{"compound": "AlN (aluminum nitride)", "system": "Ca–C defect pair (Ca_Al–C_N), charge 0, atom: Ca with 4 N at 2.20 to 2.89 Å and 1 C at 2.22 Å, part of the defect", "method": "HSE06 ΔSCF on r2SCAN geometries", "remark": "such values missed their lab check, which had only other elements", "Ca 2p core-level binding energy shift relative to substitutional Ca on the Al site in charge state -1 [eV]": 1.23}
{"compound": "C on O's site near the interface of amorphous Al2O3 on β-Ga2O3(-201)", "system": "distance into β-Ga2O3 from interface 1: 0.8 Å", "method": "TASK", "remark": "one site in one model; a metastable level in HSE06; the same calculation in HSE06 missed its lab check", "ε(+1/0) − E_VBM(β-Ga2O3) [eV]": 1.19}